DFT results

* vitreous HfSiO4, reaction Si-O + CH3OH → Si-OCH3 + H-O of one molecule with one Si-O bond, avg. over 3 typical bond sites: rev-vdW-DF2 on r²SCAN+rVV10 geometries (remark: barely checked against measurements; a learned potential made the glass; probably about 0.2 eV too low, to judge by coupled cluster on molecules; the search is unsure in glasses with a metal; at some sites the attacked bond doesn't fully break; at some sites a higher saddle may lie on the way) transition-state energy relative to the gas-phase molecule and pristine glass 1.95 eV
* rutile SnO2(110) hydroxylated with 4.7 terminal + 4.7 bridging OH nm⁻², with 4.7 OH nm⁻² exchanged for Br, 1.29 nm² supercell: r²SCAN+rVV10 (remark: sensitive to the slab's thickness) E_vac(modified) − E_vac(unmodified), each relative to the potential deep in the slab 0.64 eV
* low quartz (SiO2), germanium on the silicon site paired with sulfur on the oxygen site, charge +1, spin 1/2, about C1 symmetry, nucleus: S with 1 Si at 2.18 Å and 1 Ge at 2.25 Å, part of the defect and with the most spin: DFT-HSE06 (remark: the isotropic part lacks core polarization) smallest-magnitude principal component of A(³³S) -58.7 MHz, intermediate-magnitude principal value of the ³³S hyperfine tensor -61.1 MHz, sulfur-33 hyperfine interaction principal value of greatest magnitude 189 MHz
* 1 ML H(fcc)/Ru(0001), Mo atom (in C12H31MoN4, which has no bond to the surface; bonded to 4 N) of reacted Mo(NtBu)2(NMe2)2 (turned into C12H31MoN4 (with H from the slab, with no bond to the surface)), surface concentration Γ = 0.63 nm⁻²: PBEsol ΔSCF on r²SCAN+rVV10 geometries (remark: its lab check passed, but had no case like this; its calibration, in a metal, may not carry over; other products may be lower; a charge-transfer final state, so the main line may lie higher; less sure for a transition metal in a compound) Mo 3d5/2 core-level binding energy relative to E_F (calibrated against one experimental peak) 230.10 eV
* a-InGaZnO4 obtained at a quenching rate of 3 K ps⁻¹, O atom (bonded to 2 Ga and 1 Zn; 3.85 Å from the defect) at interstitial H (charge -1; as a hydroxyl; nearest metals Ga at 2.4 Å, Zn at 2.4 Å, In at 2.5 Å, In at 2.8 Å and Ga at 3.3 Å): DFT-r2SCAN (remark: not checked against measurements; a learned potential made the glass; it may ionize in a larger cell; metals trap two of the electrons, and in HSE06 such forms are almost never as stable as charge +1; includes a lasting rearrangement of the glass; without the cell's charged background, about 0.2 eV higher per unit of positive charge; with the core hole its sign may differ) initial-state O 1s core-level shift (CLS) from the mean O binding energy in the defect-free film -0.03 eV, defect-induced initial-state shift in the O 1s binding energy of the same atom -0.07 eV
* a-InGaO (In:Ga = 2:1), metal atom (of those within 4 Å) whose 1s level changes most at interstitial H (charge +1): LAK on r²SCAN geometries (remark: such values missed their lab check, which had only other elements; a learned potential made the glass; some sites include a lasting rearrangement of the glass) unsigned ¹¹⁵In QCC (C_Q), avg. of 19 In sites 213 MHz, min abs(C_Q) for ¹¹⁵In over 19 sites where that atom is In 53 MHz, maximum magnitude of the ¹¹⁵In quadrupolar coupling constant C_Q over 19 In sites 356 MHz, 1σ dispersion in the magnitude of C_Q (e²qQ/h) for ¹¹⁵In over 19 indium sites 85 MHz, mean absolute ¹¹⁵In NQCC (C_Q) for the 5 sites with 5 O in the first coordination shell 263 MHz, mean absolute ¹¹⁵In NQCC (C_Q) for the 14 sites with 6 O in the first coordination shell 195 MHz
* cubic NiSi2 [Fm-3m], C1 (fluorite) structure, fully relaxed tensile deformation in the [100] direction: DFT-PBEsol true stress in tension at 15% strain 13.8 GPa, true stress in tension at 17.5% strain 15.8 GPa, true stress in tension at 20% strain 17.8 GPa, true stress in tension at 22.5% strain 19.6 GPa, true stress in tension at 25% strain 21.0 GPa, true stress in tension at 27.5% strain 22.2 GPa
* the reaction SiH2I2* → SiHI2* + H* on Si-terminated tetragonal MoSi2(112) precovered with 9.7 CO per nm², 1.24 nm² cell: r²SCAN+rVV10//rev-vdW-DF2 (remark: the same calculation in rev-vdW-DF2 missed its lab check on clean surfaces' barriers; the surface itself rearranges; the layer rearranges into a lower form than its reference; an adsorbed state may be short-lived; the layer has a lower arrangement that the search missed; counts from the reactant's rearranged layer; the top may be too high, as its layer is in a higher form than the reactant's; may include a further rebuilding of the surface) reaction barrier measured from the adsorbed reactant 3.94 eV
* rhombohedral TiBaO3, molybdenum on the titanium site, growth conditions chosen to minimise the dopant's formation energy, chemical potentials of 0 eV (Mo) and -3.87 eV (Ti) referenced to the elements: r²SCAN with HSE06 band edges (remark: a lower state may be missing; the defect may not keep this charge in a larger cell; not checked against measurements) formation energy (charge -2, Fermi level at VBM) 7.98 eV
* amorphous In-Ga oxide (In:Ga = 1:1), Ga atom (with a share of the trapped electrons; neighbours O at 1.89 and 2.03 Å; H at 1.70 Å; nearest metal In at 2.64 Å; 1.53 Å from the defect) at an O vacancy holding one H (charge -1; as H on metal; the missing O was bonded to 3 In and 1 Ga; nearest metals Ga at 1.5 Å, In at 2.4 Å, In at 2.4 Å, In at 2.5 Å and Ga at 3.6 Å): DFT-r2SCAN (remark: such values missed their lab check; a learned potential made the glass; it may ionize in a larger cell; metals trap two of the electrons, and in HSE06 such forms are almost never as stable as charge +1; the sign means little, as η is near 1) C_Q (e²qQ/h) of ⁷¹Ga 16.0 MHz, EFG asymmetry parameter η 0.98
* perovskite BaZrO3 with 1 La and 1 K for Ba per 8 formula units, lowest-energy arrangement among those sampled, no residual stress, space group P-4m2, pseudocubic axes a ≤ b ≤ c, single domain, 0 K, constant-strain conditions: DFT-PBEsol (remark: not checked against measurements) dielectric constant along b between fields of ±1 MV/cm 54.0, ΔP_b from 0 to 1 MV/cm (E ∥ b) 4.69 μC/cm², energy storage density at 1 MV/cm along b 2.36 J/cm³
* clean m-ZrO2(-111), surface Zr atom (bonded to 6 O, and to S of the adsorbate; 1.1 Å below the adsorbate-free surface's top heavy atom) beside intact adsorbed MeSH, surface concentration Γ = 0.75 nm⁻²: r²SCAN on r²SCAN+rVV10 geometries (remark: at best metastable, as a reacted form is lower) net Bader charge of the zirconium atom in the ground state 2.62 e, Zr Bader charge (core-hole state, incl. hole charge) 2.63 e
* Al–N(CH3)2 bond cleavage in Al(N(CH3)2)Br* to AlBr* + N(CH3)2* on the Al-terminated (110) surface of D023-ZrAl3: RPBE//rev-vdW-DF2 (remark: this method puts whole depositions too far uphill) ΔE of reaction with adsorbates at infinite separation 0.05 eV
* cubic Mo [Im-3m], Ti on one Mo site paired with F displaced from the center of a second, vacant Mo site, 108-site supercell, pair separation 3.38 Å, lattice-site separation 2.73 Å, no common host neighbors, F coordinated by 5 Mo: DFT-r2SCAN nearest F–Mo separation 2.18 Å, off-centre shift of fluorine relative to its lattice site 1.05 Å
* SiHCl3 adsorbed on F-precovered (11.7 nm⁻²) Si-terminated NbSi2(10-12), supercell area of 1.53 nm²: rev-vdW-DF2 (remark: the surface itself rearranges; the layer rearranges into a lower form than its reference; may include a further rebuilding of the surface) adsorbate net charge from Bader charge analysis 0.03 e, change in work function due to adsorption 0.03 eV, top harmonic vibrational frequency of the adsorbed species 2217 1/cm
* cubic CdMg3Te4 [P-43m], palladium on the magnesium site, chemically ordered alloy: DD-RSH-CAM d_min(Pd–Te), q = 0 2.70 Å, displacement of Pd from the lattice site in charge state 0 0.18 Å, d_min(Pd–Te), q = -1 2.74 Å, displacement of Pd from the lattice site in charge state -1 0.00 Å, d_min(Pd–Te), q = -2 2.68 Å, displacement of Pd from the lattice site in charge state -2 0.02 Å